Relaxed structures from a DFT study of Te on As's site at the As core of the perfect 60° dislocation in GaAs (F-43m)

They can include metastable forms and reference structures, such as a clean host or a free molecule. Learned potentials proposed many of the starting structures, and made any amorphous part.

The defect in the dipole's cell (As287Ga288Te, charge -1), relaxed in r2SCAN:
576
Lattice="18.9511 -19.7375 -0.8986 22.6495 19.7375 0.508 0 0 16.0337" pbc="T T T"
As 24.823 -0.431 -0.233
As 23.018 -3.708 0.004
Ga 18.351 -2.876 -0.003
Ga 25.326 -2.87 0.005
Ga 23.184 -6.171 0.136
As 16.114 -3.757 0.086
As 20.641 -16.858 0.206
Ga 23.016 -16.023 0.205
As 23.187 -13.558 0.232
As 25.606 -10.276 0.226
Ga 20.928 -9.452 0.218
As 20.876 -6.991 0.158
As 27.959 -6.921 0.201
Ga 16.273 -6.202 0.222
As 30.343 -3.436 0.177
Ga 16.122 -16.035 0.265
As 16.277 -13.581 0.324
Ga 25.551 -12.764 0.25
Ga 18.579 -12.74 0.263
As 18.624 -10.284 0.263
Ga 27.953 -9.437 0.27
Ga 30.301 -5.985 0.279
Te 11.162 -0.647 0.314
Ga 14.069 -9.489 0.384
As 14.015 -7.064 0.387
Ga 11.667 -3.236 0.41
As 11.785 -10.293 0.511
Ga 32.876 -2.739 0.498
Ga 9.463 -6.395 0.62
As 7.151 -7.06 0.727
As 9.434 -4.003 0.743
As 40.427 -0.435 0.661
As 33.518 -0.318 0.726
Ga 35.919 0.442 0.679
As 36.466 2.867 0.834
Ga 5.152 -2.861 0.883
Ga 1.188 0.446 1.048
Ga 32.135 3.962 1.01
Ga 34.442 7.036 0.961
As 5.659 -0.436 1.082
Ga 8.045 0.365 1.119
As 8.81 2.747 1.135
As 32.13 6.354 1.064
As 29.898 3.112 1.162
Ga 29.811 10.269 1.167
Ga 11.368 3.464 1.3
As 11.319 6.007 1.255
Ga 13.657 6.932 1.341
Ga 27.562 7.075 1.252
As 13.66 9.449 1.28
As 27.518 9.494 1.265
Ga 25.324 13.589 1.346
Ga 25.454 3.74 1.412
As 18.414 6.157 1.416
As 25.315 6.187 1.357
Ga 20.719 6.985 1.41
As 20.672 9.446 1.382
Ga 16.005 10.276 1.355
Ga 22.974 10.282 1.357
As 23.024 12.739 1.384
As 16.065 12.761 1.358
Ga 18.422 13.56 1.401
As 25.49 16.041 1.424
As 16.274 2.847 1.48
As 23.217 2.86 1.508
Ga 18.577 3.694 1.503
As 18.622 16.022 1.46
Ga 20.99 16.867 1.47
As 14.475 -0.521 1.591
As 21.368 -0.44 1.749
Ga 16.719 0.406 1.678
Ga 23.625 0.42 1.731
As 28.275 -0.357 1.772
As 19.525 -3.716 2.022
Ga 21.803 -2.88 1.981
Ga 30.281 0.886 2.035
As 26.607 -3.655 2.051
Ga 14.95 -2.933 2.067
Ga 28.956 -2.765 2.117
Ga 19.532 -16.022 2.22
Ga 22.037 -12.733 2.238
As 22.092 -10.268 2.224
Ga 24.424 -9.452 2.221
As 17.423 -7.014 2.227
As 24.39 -6.978 2.156
Ga 19.703 -6.171 2.155
Ga 26.718 -6.134 2.181
As 17.2 -16.882 2.255
As 19.709 -13.563 2.259
Ga 15.18 -12.734 2.343
As 29.121 -10.317 2.293
Ga 17.484 -9.462 2.274
As 31.478 -6.886 2.313
As 15.2 -10.298 2.373
Ga 12.879 -6.291 2.419
As 12.775 -3.871 2.433
Ga 10.639 -9.528 2.539
Ga 33.855 -6.118 2.458
As 34.021 -3.638 2.507
As 10.614 -7.126 2.598
Ga 36.45 -2.863 2.571
As 36.98 -0.432 2.673
Ga 39.351 0.421 2.674
Ga 6.068 -6.214 2.758
Ga 8.444 -3.095 2.809
Ga 32.572 0.717 2.77
As 6.148 -3.781 2.857
Ga 35.46 3.781 2.859
As 35.539 6.206 2.943
As 2.255 -0.412 3.049
As 33.17 3.078 2.981
As 9.015 -0.728 3.111
Ga 4.619 0.447 3.094
As 5.196 2.867 3.106
Ga 7.641 3.626 3.142
Ga 30.995 7.111 3.093
As 30.965 9.514 3.149
Ga 28.767 3.906 3.181
As 7.759 6.114 3.16
As 28.716 6.315 3.239
Ga 10.139 6.896 3.241
As 12.684 2.719 3.333
Ga 12.49 10.327 3.265
Ga 26.392 10.306 3.286
As 26.42 12.742 3.333
As 26.602 2.914 3.421
Ga 15.005 3.648 3.443
As 14.885 6.128 3.366
As 21.888 6.161 3.419
Ga 17.213 6.971 3.407
Ga 24.166 7.007 3.366
As 17.183 9.445 3.368
As 24.113 9.456 3.353
Ga 19.51 10.266 3.387
As 19.571 12.73 3.402
Ga 21.897 13.566 3.399
Ga 24.421 16.892 3.446
Ga 13.154 0.262 3.472
As 19.778 2.86 3.531
Ga 22.052 3.704 3.499
As 22.092 16.024 3.464
As 17.91 -0.442 3.729
Ga 20.173 0.415 3.716
Ga 27.05 0.495 3.727
As 24.823 -0.431 3.776
As 23.018 -3.708 4.013
Ga 18.345 -2.878 4.005
Ga 25.326 -2.869 4.013
Ga 23.184 -6.171 4.145
As 16.105 -3.749 4.096
As 20.641 -16.858 4.215
Ga 23.016 -16.022 4.215
As 23.187 -13.557 4.241
As 25.606 -10.275 4.234
Ga 20.928 -9.451 4.227
As 20.875 -6.991 4.167
As 27.959 -6.921 4.21
Ga 16.271 -6.194 4.231
As 30.343 -3.436 4.186
Ga 16.122 -16.035 4.273
As 16.277 -13.58 4.333
Ga 25.551 -12.763 4.26
Ga 18.579 -12.74 4.271
As 18.624 -10.284 4.273
Ga 27.953 -9.436 4.278
Ga 30.301 -5.984 4.288
Ga 14.071 -9.491 4.395
As 14.018 -7.068 4.405
Ga 11.629 -3.01 4.435
As 11.124 -0.638 4.389
As 11.785 -10.292 4.52
Ga 32.876 -2.738 4.507
Ga 9.471 -6.378 4.631
As 7.159 -7.052 4.736
As 40.425 -0.435 4.671
As 33.517 -0.318 4.734
Ga 35.919 0.442 4.687
As 9.465 -3.993 4.758
As 36.466 2.867 4.842
Ga 5.159 -2.855 4.89
Ga 32.136 3.962 5.018
Ga 34.442 7.037 4.969
As 5.696 -0.439 5.085
Ga 8.112 0.345 5.096
Ga 1.185 0.446 5.06
As 8.817 2.747 5.146
As 32.13 6.354 5.073
As 29.898 3.112 5.17
Ga 29.813 10.276 5.176
Ga 11.356 3.461 5.296
As 11.317 6.007 5.265
Ga 13.653 6.931 5.348
Ga 27.563 7.077 5.26
As 13.66 9.448 5.289
As 27.521 9.497 5.274
Ga 25.454 3.741 5.421
As 18.411 6.153 5.424
As 25.316 6.188 5.366
Ga 20.716 6.984 5.418
As 20.671 9.444 5.39
Ga 16.004 10.275 5.364
Ga 22.974 10.282 5.365
As 23.025 12.739 5.393
As 16.064 12.76 5.366
Ga 18.422 13.559 5.409
Ga 25.326 13.59 5.354
As 25.496 16.042 5.432
As 16.263 2.84 5.486
As 23.218 2.861 5.518
Ga 18.566 3.69 5.51
As 18.622 16.022 5.468
Ga 20.989 16.866 5.479
As 14.449 -0.536 5.568
Ga 16.682 0.396 5.682
Ga 23.625 0.42 5.74
As 21.367 -0.44 5.759
As 28.276 -0.357 5.78
As 19.522 -3.715 6.031
Ga 21.8 -2.88 5.989
Ga 30.281 0.886 6.043
As 26.608 -3.655 6.059
Ga 14.932 -2.926 6.082
Ga 28.956 -2.765 6.125
Ga 19.531 -16.021 6.228
Ga 22.037 -12.732 6.246
As 22.093 -10.268 6.233
Ga 24.424 -9.452 6.229
As 17.422 -7.011 6.235
As 24.39 -6.977 6.164
Ga 19.701 -6.17 6.164
Ga 26.718 -6.134 6.19
As 17.199 -16.882 6.264
As 19.709 -13.563 6.268
As 29.12 -10.315 6.302
Ga 17.483 -9.459 6.282
As 31.478 -6.886 6.321
Ga 15.18 -12.734 6.353
As 15.2 -10.299 6.384
Ga 12.868 -6.267 6.419
As 12.75 -3.852 6.405
Ga 10.638 -9.526 6.548
Ga 33.854 -6.118 6.466
As 34.02 -3.639 6.515
As 10.613 -7.126 6.607
Ga 36.449 -2.863 6.58
As 36.978 -0.433 6.681
Ga 39.349 0.421 6.683
Ga 6.069 -6.209 6.765
Ga 8.452 -3.094 6.805
Ga 32.572 0.718 6.779
As 6.153 -3.777 6.866
Ga 35.46 3.781 6.867
As 33.17 3.078 6.99
As 35.539 6.207 6.951
As 9.042 -0.728 7.107
As 2.265 -0.413 7.054
Ga 4.637 0.441 7.088
As 5.199 2.865 7.113
Ga 7.644 3.625 7.146
Ga 30.995 7.112 7.101
Ga 28.767 3.906 7.189
As 7.759 6.114 7.169
As 28.716 6.315 7.247
Ga 10.138 6.898 7.247
As 30.965 9.515 7.157
As 12.676 2.712 7.331
Ga 12.489 10.327 7.273
Ga 26.392 10.307 7.294
As 26.422 12.743 7.341
As 26.603 2.913 7.429
Ga 14.994 3.644 7.447
As 14.882 6.126 7.373
As 21.886 6.16 7.426
Ga 17.21 6.969 7.415
Ga 24.165 7.007 7.374
As 17.182 9.444 7.376
As 24.113 9.457 7.361
Ga 19.51 10.265 7.395
As 19.571 12.73 7.41
Ga 21.897 13.566 7.407
Ga 13.146 0.249 7.45
As 19.774 2.859 7.537
Ga 22.049 3.703 7.507
As 22.094 16.024 7.471
Ga 24.424 16.892 7.452
As 17.899 -0.443 7.73
Ga 20.162 0.413 7.723
Ga 27.051 0.495 7.735
As 24.825 -0.431 7.784
As 23.018 -3.708 8.021
Ga 18.338 -2.877 8.013
Ga 25.326 -2.87 8.021
As 16.1 -3.75 8.103
As 20.641 -16.859 8.222
Ga 23.017 -16.023 8.22
As 23.188 -13.558 8.249
As 25.606 -10.275 8.243
Ga 20.928 -9.451 8.235
As 20.876 -6.991 8.175
As 27.959 -6.92 8.219
Ga 16.267 -6.192 8.239
Ga 23.184 -6.171 8.153
As 30.343 -3.436 8.194
Ga 16.122 -16.036 8.281
As 16.278 -13.582 8.341
Ga 25.551 -12.763 8.266
Ga 18.579 -12.739 8.279
As 18.624 -10.283 8.28
Ga 27.953 -9.436 8.287
Ga 30.301 -5.984 8.296
Ga 14.067 -9.482 8.401
As 14.011 -7.058 8.405
Ga 11.641 -3.016 8.43
As 11.135 -0.643 8.401
As 11.785 -10.293 8.528
Ga 32.876 -2.738 8.515
Ga 9.47 -6.373 8.637
As 7.159 -7.052 8.743
As 40.426 -0.435 8.677
As 33.517 -0.318 8.743
Ga 35.918 0.442 8.696
As 9.47 -3.99 8.761
Ga 5.159 -2.855 8.894
As 36.466 2.867 8.851
Ga 32.136 3.962 9.027
Ga 34.443 7.037 8.977
As 5.702 -0.441 9.09
Ga 8.121 0.341 9.08
Ga 1.188 0.445 9.062
As 32.13 6.354 9.081
As 8.816 2.746 9.151
As 29.899 3.112 9.179
Ga 29.813 10.277 9.184
Ga 11.353 3.461 9.292
As 11.316 6.007 9.271
Ga 27.563 7.078 9.268
As 13.659 9.448 9.297
As 27.521 9.498 9.282
Ga 25.454 3.741 9.429
As 18.41 6.152 9.432
As 25.316 6.188 9.373
Ga 13.653 6.93 9.354
Ga 20.716 6.983 9.426
As 20.671 9.444 9.398
Ga 16.003 10.274 9.371
Ga 22.974 10.282 9.373
As 23.025 12.739 9.401
As 16.064 12.76 9.374
Ga 18.422 13.559 9.417
Ga 25.326 13.59 9.361
As 25.496 16.042 9.439
As 16.261 2.839 9.49
As 23.218 2.86 9.524
Ga 18.564 3.688 9.517
As 18.622 16.022 9.476
Ga 20.99 16.866 9.486
As 14.443 -0.538 9.572
Ga 16.676 0.394 9.687
Ga 23.626 0.42 9.746
As 21.369 -0.44 9.762
As 28.275 -0.357 9.789
As 19.522 -3.716 10.036
Ga 21.8 -2.881 9.996
As 26.608 -3.655 10.068
Ga 14.931 -2.923 10.089
Ga 28.956 -2.765 10.133
Ga 30.281 0.886 10.052
Ga 19.532 -16.022 10.235
As 22.092 -10.268 10.241
Ga 24.423 -9.452 10.237
As 17.421 -7.012 10.241
As 24.39 -6.977 10.173
Ga 19.701 -6.17 10.171
Ga 26.718 -6.134 10.198
As 17.2 -16.883 10.272
As 19.709 -13.563 10.276
Ga 22.037 -12.732 10.253
As 29.121 -10.317 10.31
Ga 17.483 -9.46 10.29
As 31.478 -6.885 10.329
Ga 15.18 -12.735 10.359
As 15.2 -10.299 10.387
Ga 12.867 -6.267 10.426
As 12.75 -3.852 10.412
Ga 33.855 -6.118 10.474
As 34.021 -3.638 10.523
Ga 10.638 -9.528 10.555
As 10.612 -7.127 10.612
Ga 36.45 -2.862 10.588
As 36.979 -0.432 10.689
Ga 39.351 0.421 10.69
Ga 6.069 -6.211 10.771
Ga 8.449 -3.096 10.802
Ga 32.572 0.717 10.787
As 6.151 -3.779 10.871
Ga 35.46 3.781 10.876
As 33.17 3.078 10.998
As 35.539 6.206 10.959
As 9.044 -0.73 11.101
As 2.261 -0.413 11.06
Ga 4.63 0.441 11.084
As 5.197 2.864 11.119
Ga 7.642 3.628 11.148
Ga 30.995 7.111 11.109
Ga 28.767 3.905 11.198
As 7.759 6.115 11.176
As 30.964 9.514 11.164
As 12.678 2.716 11.33
As 28.716 6.315 11.255
Ga 10.139 6.896 11.254
Ga 12.489 10.327 11.281
Ga 26.392 10.307 11.301
As 26.421 12.743 11.348
Ga 13.123 0.254 11.437
As 26.602 2.913 11.438
As 14.883 6.125 11.381
As 21.887 6.16 11.434
Ga 17.211 6.969 11.422
Ga 24.165 7.007 11.382
As 17.182 9.444 11.384
As 24.113 9.457 11.369
Ga 19.51 10.265 11.403
As 19.571 12.73 11.418
Ga 21.896 13.566 11.414
As 19.776 2.858 11.543
Ga 14.999 3.644 11.453
Ga 22.05 3.704 11.514
As 22.092 16.024 11.479
Ga 24.422 16.892 11.457
As 17.915 -0.445 11.726
Ga 20.174 0.414 11.727
Ga 27.05 0.495 11.743
As 24.823 -0.431 11.792
As 23.018 -3.708 12.029
Ga 18.343 -2.879 12.019
Ga 25.326 -2.869 12.029
As 16.103 -3.752 12.108
As 20.641 -16.859 12.23
Ga 23.015 -16.022 12.226
Ga 20.928 -9.451 12.243
As 20.875 -6.991 12.183
As 27.959 -6.921 12.227
Ga 16.271 -6.195 12.246
Ga 23.184 -6.171 12.161
As 30.344 -3.436 12.203
Ga 16.122 -16.035 12.29
As 16.277 -13.58 12.349
As 23.187 -13.558 12.257
Ga 25.551 -12.764 12.275
Ga 18.579 -12.74 12.288
As 18.624 -10.284 12.288
As 25.606 -10.276 12.251
Ga 27.953 -9.437 12.295
Ga 30.301 -5.984 12.304
Ga 14.07 -9.493 12.406
As 14.018 -7.07 12.403
Ga 11.635 -3.009 12.426
As 11.121 -0.636 12.419
As 11.785 -10.294 12.535
Ga 32.877 -2.739 12.524
Ga 9.47 -6.381 12.643
As 40.426 -0.435 12.685
Ga 35.919 0.442 12.704
As 7.157 -7.053 12.751
As 9.47 -3.995 12.758
As 33.518 -0.318 12.751
Ga 5.153 -2.862 12.897
As 36.466 2.867 12.859
Ga 8.086 0.36 13.039
Ga 32.135 3.961 13.035
Ga 34.442 7.035 12.986
As 5.682 -0.443 13.095
Ga 1.188 0.446 13.07
As 32.13 6.353 13.089
As 8.812 2.748 13.157
As 29.898 3.112 13.187
Ga 29.812 10.275 13.191
Ga 11.358 3.455 13.292
As 11.32 6.004 13.281
Ga 27.562 7.077 13.276
As 13.66 9.449 13.304
As 27.52 9.497 13.29
Ga 25.454 3.741 13.437
As 18.412 6.153 13.439
As 25.315 6.188 13.382
Ga 13.656 6.932 13.36
Ga 20.717 6.984 13.434
As 20.671 9.444 13.406
Ga 16.004 10.276 13.379
Ga 22.973 10.281 13.381
As 23.023 12.738 13.409
As 16.065 12.761 13.382
Ga 18.422 13.56 13.425
Ga 25.324 13.588 13.368
As 25.491 16.04 13.446
As 14.475 -0.55 13.545
As 16.268 2.837 13.497
As 23.217 2.86 13.533
Ga 18.571 3.689 13.524
As 18.622 16.022 13.484
Ga 20.99 16.867 13.494
Ga 16.706 0.391 13.681
As 21.368 -0.44 13.773
As 28.275 -0.357 13.797
Ga 23.625 0.42 13.756
As 19.524 -3.716 14.045
Ga 21.802 -2.88 14.005
As 26.607 -3.656 14.076
Ga 14.955 -2.931 14.106
Ga 28.956 -2.765 14.142
Ga 30.281 0.885 14.061
Ga 19.532 -16.022 14.244
As 22.092 -10.268 14.249
Ga 24.423 -9.452 14.246
As 17.423 -7.014 14.25
As 24.39 -6.977 14.181
Ga 19.703 -6.171 14.18
Ga 26.718 -6.134 14.206
As 17.2 -16.882 14.28
As 19.708 -13.563 14.284
Ga 22.037 -12.733 14.262
As 29.121 -10.318 14.318
Ga 17.484 -9.462 14.298
As 31.478 -6.886 14.338
Ga 15.18 -12.735 14.368
As 15.2 -10.298 14.397
Ga 12.876 -6.297 14.424
As 12.77 -3.879 14.383
Ga 33.855 -6.118 14.483
As 34.021 -3.639 14.532
Ga 10.637 -9.531 14.563
As 10.611 -7.13 14.62
Ga 36.45 -2.863 14.596
As 36.98 -0.433 14.698
Ga 39.351 0.421 14.699
Ga 6.061 -6.223 14.78
Ga 8.432 -3.143 14.795
Ga 32.572 0.717 14.796
As 6.13 -3.79 14.882
Ga 35.46 3.781 14.884
As 33.17 3.078 15.007
As 35.539 6.206 14.968
As 8.846 -0.735 15.112
As 2.259 -0.413 15.069
Ga 4.625 0.447 15.096
As 5.194 2.867 15.128
Ga 30.994 7.109 15.117
Ga 7.637 3.623 15.159
Ga 28.766 3.905 15.206
As 7.758 6.111 15.185
As 30.963 9.513 15.173
As 28.715 6.314 15.264
Ga 10.138 6.894 15.262
Ga 12.489 10.326 15.29
Ga 26.39 10.302 15.31
As 12.708 2.758 15.354
As 26.601 2.913 15.446
As 14.893 6.144 15.39
As 21.886 6.16 15.443
Ga 17.222 6.979 15.431
Ga 24.165 7.005 15.39
As 17.186 9.45 15.392
As 24.111 9.455 15.377
Ga 19.513 10.269 15.411
As 19.572 12.732 15.427
As 26.414 12.738 15.357
Ga 21.898 13.567 15.423
Ga 13.401 0.376 15.476
Ga 15.034 3.673 15.465
Ga 22.051 3.704 15.523
As 22.093 16.025 15.488
Ga 24.422 16.892 15.467
As 19.776 2.859 15.553
As 17.908 -0.443 15.743
Ga 20.171 0.414 15.739
Ga 27.05 0.495 15.752
